Simulation summary

HfS2 on CdPSe3 by r²SCAN+rVV10 with HSE06 band edges → conduction band offset ΔE_c (positive if lower in CdPSe3) -0.984 eV
MgAl2Se4/WSi2N4 heterobilayer by r²SCAN+rVV10 with HSE06 band edges → conduction band offset ΔE_c (positive if lower in WSi2N4) -0.289 eV
MoxW1−xSe2 (x = 0.5)/WSe2 heterobilayer by r²SCAN+rVV10 with HSE06 band edges → conduction band offset ΔE_c (positive if lower in WSe2) -0.143 eV
GaSe/HfNCl heterobilayer by r²SCAN+rVV10 with HSE06 band edges → conduction band offset ΔE_c (positive if lower in HfNCl) 0.755 eV
ZrSSe on MoSTe by r²SCAN+rVV10 with HSE06 band edges (remark: unreliable, as it has next to no gap) → conduction band offset ΔE_c (positive if lower in MoSTe) -1.195 eV
MgAl2S4/Sb2Te3 heterobilayer by r²SCAN+rVV10 with HSE06 band edges → conduction band offset ΔE_c (positive if lower in Sb2Te3) 1.504 eV
MoxW1−xTe2 (x = 0.25)/PtTeS heterobilayer by r²SCAN+rVV10 with HSE06 band edges (remark: unreliable, as it has next to no gap) → conduction band offset ΔE_c (positive if lower in PtTeS) 1.124 eV
SnSe2/GaTe heterobilayer by r²SCAN+rVV10 with HSE06 band edges → conduction band offset ΔE_c (positive if lower in GaTe) -1.422 eV
WSe2/antimonene heterobilayer by r²SCAN+rVV10 with HSE06 band edges → conduction band offset ΔE_c (positive if lower in antimonene) -0.090 eV
InSe/WTeS heterobilayer by r²SCAN+rVV10 with HSE06 band edges → conduction band offset ΔE_c (positive if lower in WTeS) 0.335 eV
PtSTe/HfSSe heterobilayer by r²SCAN+rVV10 with HSE06 band edges → conduction band offset ΔE_c (positive if lower in HfSSe) 0.909 eV
GeI2/MoTe2 heterobilayer by r²SCAN+rVV10 with HSE06 band edges → conduction band offset ΔE_c (positive if lower in MoTe2) 0.100 eV